Task: estimate the HSE06 hybrid DFT result for a Zn atom occupying a Cu lattice site (Zn_Cu) in 2H-YCuO2 (1 in 8).
Answer: calculated largest spacing between adjacent energy levels near the Fermi level 2.259 eV, calculated HOMO-LUMO gap 0.667 eV, net spin magnetization integrated over the cell 1 μ_B and maximum site-projected spin moment 0.179 μ_B
Experimentally, undoped YCuO2 (phase not stated) has an optical gap of 3.5 eV.